According to DFT-PBEsol, Cs3MnO4 in I-42m (remark: doubtful: two programs disagree under PBEsol) has an E_f of -1.71 eV atom⁻¹.

At the BEEF-vdW level, BaCaLi2Bi4 in Imma (remark: doubtful: it includes the strain energy of another functional's geometry) shows an E_f of -0.52 eV atom⁻¹.

According to DFT-PBEsol, Ag5Si2 in P-1 has an E_f of 0.15 eV atom⁻¹.

According to DFT-r2SCAN, CaB2S4 in I4/m has an E_f of -1.01 eV atom⁻¹.

According to RPA@r2SCAN, RuPdGe2Si2 in R-3m has an E_f of -0.07 eV atom⁻¹.

At the PET-OMat-S (machine-learned potential) level, Nb4CrMoB4 in P4/m shows an E_f of -0.62 eV atom⁻¹.

At the revTPSS level, ordered RbTe0.75Se0.25 in Pm shows an E_f of -0.91 eV atom⁻¹.

According to rev-vdW-DF2, GeSb4Se7 in P-3m1 has an E_f of -0.27 eV atom⁻¹.